{"compound": "ZrTiSiGe", "space_group": "P21", "system": "2 + 2 superlattice", "method": "PW91", "theoretical VBM–CBM gap [eV]": 0.00}
{"compound": "zirconium disulphide (ZrS2)", "system": "2D sheet", "method": "rSCAN", "theoretical lowest direct band-gap energy E_dir [eV]": 1.994}
{"compound": "Bi2SeTe2", "system": "sheet, two layers, turned 180°, Te over Te", "method": "PBE+D3(BJ)", "ionization energy [eV]": 5.17}
{"compound": "Li6O2BrCl", "space_group": "P4/mmm", "system": "superlattice with 1/1 periodicity", "method": "DFT-LDA", "bulk modulus B0 [GPa]": 59}
{"compound": "Pd3CoSeSTe2", "space_group": "P3m1", "system": "1 + 1 superlattice", "method": "r²SCAN", "cell volume per atom [Å^3/atom]": 18.7}
{"compound": "gallium monosulfide (GaS)", "system": "2D sheet", "method": "PBE+D3(BJ)", "ionization energy [eV]": 6.31}
{"compound": "HgPbMg2Se4", "space_group": "P3m1", "system": "superlattice with 1/1 periodicity", "method": "GGA-PBEsol", "me* [m_e]": 0.12}
{"compound": "WMoSeSTe2", "space_group": "P3m1", "system": "superlattice with 1/1 periodicity", "method": "PBE+D3(BJ)", "D_calc [g/cc]": 8.476, "average nearest-neighbor distance [angstrom]": 2.560, "unit cell dimension a [angstrom]": 3.353, "lattice constant c [angstrom]": 13.00, "average distance between Se and its 3 nearest neighbours [angstrom]": 2.539, "average distance between S and its 3 nearest neighbours [angstrom]": 2.426}
{"compound": "InGaSe2", "system": "sheet, two layers, parallel, Se over Se", "method": "r²SCAN+D3(BJ)", "remark": "doubtful", "ionization energy [eV]": 6.16}
{"compound": "MnBi2Te4", "system": "sheet, two layers, parallel, Te over Te", "method": "PBE+D3(BJ)", "unit cell dimension a [angstrom]": 4.256, "average nearest-neighbor distance [angstrom]": 2.967, "vertical distance between the top and bottom atoms [angstrom]": 25.45, "center-to-center interlayer distance [angstrom]": 14.59}
{"compound": "Cs2SnPbCl6", "space_group": "P4/mmm", "system": "superlattice with 1/1 periodicity", "method": "PET-OMat-S (machine-learned potential)", "bulk modulus B0 [GPa]": 22}
{"compound": "RbKCl2", "space_group": "P4/mmm", "system": "2 + 2 superlattice", "method": "PET-OMAD-S (machine-learned potential)", "bulk modulus B0 [GPa]": 20, "experiment": "K0.5Rb0.5Cl (alloy, rock salt, Fm-3m): bulk modulus 16.9 GPa (300 K, adiabatic, from single-crystal constants, resonance)"}